Calculated properties

formula, symmetry, case, method, density of states within about 0.4 eV of the Fermi level [states/eV per atom]
Y6In2N, "Fm-3m, cubic", "Ge_In, 1 in every 8 substituted", HSE06, 0.662